DFT results

According to r2SCAN+SOC, Se substituting for Te in Sc6CrTe2 [P-62m] (1 in 6) (remark: doubtful: it includes the strain energy of another functional's geometry) has a substitution energy E_sub of -0.5 eV.
At the PET-MAD-S 1.6 (machine-learned potential) level, zinc replacing gallium (Zn(Ga)) (site 1 of 3) in Ga5In2Sb7 [I-4m2] (substitution level 1/10) shows a substitution energy E_sub of 0.3 eV.
According to vdW-DF, selenium replacing phosphorus (Se(P)) (site 2 of 2) in In3PSb2 [P3m1] (substitution level 1/6) (remark: doubtful: it includes the strain energy of another functional's geometry) has a substitution energy E_sub of -0.6 eV.
According to PET-MAD-S 1.6 (machine-learned potential), Zn substituting for Au in Sc4Ir2Au [R-3m] (1 in 4) has a substitution energy E_sub of 0.6 eV.
At the DFT (LDA) level, copper replacing gallium (Cu(Ga)) in CGaV2 MAX phase (substitution level 1/8) (remark: doubtful: it includes the strain energy of another functional's geometry) shows a substitution energy E_sub of 1.1 eV.
At the DFT-PBEsol level, germanium replacing arsenic (Ge(As)) (site 3 of 5) in As5Ga2In4P [Pmm2] (substitution level 1/10) shows a substitution energy E_sub of 1.0 eV.
According to DFT-r2SCAN, mercury replacing gallium (Hg(Ga)) (site 2 of 2) in Ga6MgZr [P4/mmm] (substitution level 1/24) has a substitution energy E_sub of 0.5 eV.
According to r2SCAN+rVV10, zinc replacing hafnium (Zn(Hf)) in 1T-HfTe2 [P-3m1] (substitution level 1/9) has a substitution energy E_sub of 3.3 eV.
According to DFT-HSE06, lead replacing tin (Pb(Sn)) (site 2 of 3) in La2Pd3Sn4Ti [C222] (substitution level 1/12) (remark: doubtful: it includes the strain energy of another functional's geometry) has a substitution energy E_sub of 0.6 eV.
According to DFT-r2SCAN, Sb substituting for Te (site 1 of 2) in Zn8S3Se3Te2 [P3m1] (1 in 6) has a substitution energy E_sub of 1.4 eV.
According to DFT (LDA), carbon replacing boron (C(B)) in AlB2-type B2Sc [P6/mmm] (substitution level 1/16) (remark: doubtful: it includes the strain energy of another functional's geometry) has a substitution energy E_sub of 0.4 eV.
According to r2SCAN+rVV10, bismuth replacing carbon (Bi(C)) in AgCNO [P2_1/m] (substitution level 1/8) (remark: doubtful) has a substitution energy E_sub of 3.6 eV.
According to DFT-r2SCAN, copper replacing cadmium (Cu(Cd)) in AsCdInS [R3m] (substitution level 1/7) has a substitution energy E_sub of 1.6 eV.
At the optB88-vdW level, Hf substituting for Ca in CaWO4 [C2/c] (1 in 4) (remark: doubtful: it includes the strain energy of another functional's geometry) shows a substitution energy E_sub of 1.7 eV.
At the PET-OMat-S (machine-learned potential) level, chromium replacing vanadium (Cr(V)) in C4TiVZr2 [R3m] (substitution level 1/4) shows a substitution energy E_sub of 1.3 eV.
According to optB88-vdW, tin replacing germanium (Sn(Ge)) in GeNaO5Sb [C2/c] (substitution level 1/6) (remark: doubtful: it includes the strain energy of another functional's geometry) has a substitution energy E_sub of 1.0 eV.
According to DFT-PBEsol, zinc replacing aluminum (Zn(Al)) in Ag3Al2La [P6/mmm] (substitution level 1/12) has a substitution energy E_sub of 0.2 eV.
According to MACE-MPA-0 (machine-learned potential), arsenic replacing germanium (As(Ge)) (9-fold site) in CoGeW [P31m] (substitution level 1/9) has a substitution energy E_sub of 0.0 eV.
At the r2SCAN+D3(BJ) level, tellurium replacing arsenic (Te(As)) in Al6AsN3P2 [Pm] (substitution level 1/4) shows a substitution energy E_sub of 1.6 eV.
At the DFT-PBEsol level, hafnium replacing niobium (Hf(Nb)) (site 2 of 2) in BiNbO4 [P-1] (substitution level 1/4) shows a substitution energy E_sub of -0.1 eV.
At the TM level, scandium replacing nickel (Sc(Ni)) in L12 InNi3 (substitution level 1/24) (remark: doubtful: it includes the strain energy of another functional's geometry) shows a substitution energy E_sub of -0.5 eV.
At the DFT-PBEsol level, Sn substituting for Si in A15 Mo3Si [Pm-3n] (1 in 8) shows a substitution energy E_sub of 1.7 eV.
At the PET-OMat-S (machine-learned potential) level, germanium replacing aluminum (Ge(Al)) (site 1 of 4) in Al6As5Sb [Pmm2] (substitution level 1/12) shows a substitution energy E_sub of 1.3 eV.
According to PET-OMAD-S (machine-learned potential), Zn substituting for Ag (site 1 of 2) in Ag3PSe4 [I-42m] (1 in 12) has a substitution energy E_sub of -0.3 eV.